First-principles data

| crystal | space group | system | method | remark | result | measured |
|---|---|---|---|---|---|---|
| Ru6CoCu | Pm-3 | - | LAK | - | DOS near E_F (about ±0.2 eV) 1.060 states/eV per atom; spin polarization near E_F 2.25 %; maximum site-projected spin moment 2.083 μB | - |
| LaCu2Ga | P63/mmc | - | SevenNet-0 (machine-learned potential) | doubtful: it relaxed to a cell whose proportions differ from the given one's by over 8% | Hill shear modulus 19.55 GPa; polycrystalline Young's modulus (Hill) 54.12 GPa; C11 116.0 GPa; C12 78.03 GPa; C13 66.63 GPa; C33 76.56 GPa | - |
| LaInZnTe3 | Cmcm | - | DFT (PBEsol) | - | conduction-band effective mass 0.51 m_0 | - |
| CrCo12Sn3 | P4/mmm | - | PBEsol+DMFT | - | max. long-lived d moment (PM state) 0.723 μB; instantaneous d-shell moment (maximum over sites) 2.040 μB; quasiparticle mass renormalization 2.082 | - |
| Ta3Co2Mo4 | P-3m1 | - | optPBE-vdW | doubtful: it includes the strain energy of another functional's geometry | enthalpy of formation 0.14 eV/atom | - |
| Au2AlBSe4 | I-4 | - | PBEsol+D3 | - | mean atomic volume 20.6 A^3/atom | - |
| Xe | P63/mmc | at 6 GPa | DD-r2SCANH | - | calculated bandgap 9.14 eV | Xe (fcc, Fm-3m) at ambient pressure: band gap = 9.3 eV |
| PtSnMoS6 | P3m1 | on the lattice of PtSnMoSe6 | hybrid DFT (HSE06) | - | DOS near E_F (about ±0.2 eV) 0.116 states/eV per atom | - |